First-principles data

Q: What does r²SCAN give for the Au–N complex (Au$_{Si}$–N$_{Si}$) in diamond cubic elemental silicon (Fd-3m, #227) (charge +1, Cs symmetry, local vibrational mode: the highest of 2)?
A: The share of the mode's kinetic energy (on the defect's N) is 0.78, the share of the mode's kinetic energy (on a Si 1.86 Å from the defect's N, the higher in share of 2 such) is 0.09, the share of the mode's kinetic energy (on a Si 1.86 Å from the defect's N, the lower in share of 2 such) is 0.09 and the angle of the motion from a ⟨110⟩ direction (for the defect's N) is 0 degrees.

Q: What does r²SCAN give for the C–H complex (C$_{i}$–H$_{i}$) in 4H-carborundum (4H polytype, charge +1, Cs symmetry, local vibrational mode: the 6th highest of 6, in a phonon gap)?
A: The share of the mode's kinetic energy (on the defect's C) is 0.33, the share of the mode's kinetic energy (on a Si 1.86 Å from the defect's C, the higher in share of 2 such) is 0.13, the share of the mode's kinetic energy (on a Si 1.86 Å from the defect's C, the lower in share of 2 such) is 0.11, the share of the mode's kinetic energy (on a C 1.34 Å from the defect's C) is 0.06, the share of the mode's kinetic energy (on a nearby Si) is 0.04 and the share of the mode's kinetic energy (on the defect's H) is 0.03.

Task: estimate the r²SCAN result for the C–F complex (C$_{Si}$–F$_{O}$) in alpha-quartz silicon dioxide (P3$_{2}$21, #154) (charge -1, C1 symmetry, local vibrational mode: the 2nd highest of 3, in a phonon gap).
Answer: share of the mode's kinetic energy (on the defect's C) 0.36, share of the mode's kinetic energy (on an O 1.40 Å from the defect's C) 0.18, share of the mode's kinetic energy (on an O 1.46 Å from the defect's C) 0.16, share of the mode's kinetic energy (on a nearby Si, the higher in share of 2 such) 0.12, share of the mode's kinetic energy (on a nearby Si, the lower in share of 2 such) 0.05 and share of the mode's kinetic energy (on an O 1.42 Å from the defect's C) 0.05

Task: estimate the r²SCAN result for the C–H complex (C$_{O}$–H$_{i}$) in o-hafnium dioxide (Pca2$_{1}$, #29) (charge -1, at a 4-fold site of O, C1 symmetry, local vibrational mode: the highest of 3, mainly a stretch of C-H).
Answer: share of the mode's kinetic energy (on the defect's H) 0.92 and share of the mode's kinetic energy (on the defect's C) 0.08

Q: What does r²SCAN give for the Ca–P complex (Ca$_{Ga}$–P$_{N}$) in wurtzite gallium(III) nitride (charge +1, C1 symmetry, local vibrational mode: the highest of 3, in a phonon gap)?
A: The share of the mode's kinetic energy (on the defect's P) is 0.50, the share of the mode's kinetic energy (on an N 1.82 Å from the defect's P) is 0.22, the share of the mode's kinetic energy (on a Ga 2.15 Å from the defect's P) is 0.10 and the angle of the motion from the c axis (for the defect's P) is 61 degrees.

Q: What does r²SCAN give for the C–P complex (C$_{Si}$–P$_{Si}$) in β-trisilicon tetranitride (charge 0, C1 symmetry, local vibrational mode: the 2nd highest of 4, mostly of atoms other than the defect's P and C, in a phonon gap)?
A: The share of the mode's kinetic energy (on an N 1.69 Å from the defect's P, the highest in share of 3 such) is 0.17, the share of the mode's kinetic energy (on an N 1.69 Å from the defect's P, the 2nd highest in share of 3 such) is 0.15, the share of the mode's kinetic energy (on an N 1.46 Å from the defect's C) is 0.13, the share of the mode's kinetic energy (on the defect's P) is 0.08, the share of the mode's kinetic energy (on a nearby Si) is 0.03 and the share of the mode's kinetic energy (on an N 1.69 Å from the defect's P, the 3rd highest in share of 3 such) is 0.03.